Cl3 Cs2 Ge1 I1 (Pnma, #62), window: 120 400 by r²SCAN+rVV10 (remark: with a line 98% as strong at 230 cm⁻¹) → strongest Raman line between 120 and 400 cm⁻¹ 199 cm⁻¹
M-yttrium tantalate (C2/c, #15) by r²SCAN (remark: with a line 97% as strong at 323 cm⁻¹) → strongest Raman line between 120 and 400 cm⁻¹ 345 cm⁻¹